Computed values

Hf$_2$ZrNbO$_8$ (No. 25), biaxial ε$_∥$ = +1.6%, (001) plane / PBEsol / strain energy per atom: 9.744 meV atom⁻¹ / mean in-plane stress σ$_∥$ (positive = tensile): 9.181 GPa
Fe$_4$Co$_5$Pt (No. 65), +1% axial strain in the [001] direction / PET-OMat-S (machine-learned potential) / strain energy per atom: 0.518 meV atom⁻¹ / σ (uniaxial, tension positive): 1.420 GPa